crystal, system, method, remark, result
a-SiO2 slab with 4.1 surface OH per nm², "reaction O-H* + Mo(NtBu)2(NMe2)2 → O-Mo(NtBu)2(NMe2)* + HNMe2 (Mo(NtBu)2(NMe2)2 = bis(tert-butylimido)bis(dimethylamido)molybdenum) at a full inhibitor layer of bis(dimethylamino)dimethylsilane (bound by SiMe2(NMe2)2 + H* → SiC4H12N* + C2H7N; 2.1 per nm²), less one molecule per cell,, lateral cell area: 1.45 nm²", ωB97M-V//r2SCAN+rVV10, "not checked against measurements; from a constrained structure, not a true saddle; one patch of a glass that a learned potential made; the reference layer relaxed to a lower form; the slab has a lower form", apparent activation energy relative to the separated reactants -0.66 eV; transition-state energy relative to the adsorbed state 0.33 eV
non-crystalline InGaZnO4, "In atom (bonded to 5 O; to 6 O without the defect; 3.93 Å from the defect) at an O vacancy holding one H (charge -1; as H on metal; the missing O was bonded to 1 In, 1 Ga and 1 Zn; nearest metals In at 1.6 Å, Ga at 1.7 Å, Zn at 2.5 Å, Zn at 2.7 Å and Ga at 3.7 Å)", LAK on r2SCAN geometries, "such values missed their lab check, which had only other elements; a learned potential made the glass; metals trap two of the electrons, and in HSE06 such forms are almost never as stable as charge +1", ¹¹⁵In quadrupolar coupling constant C_Q 155 MHz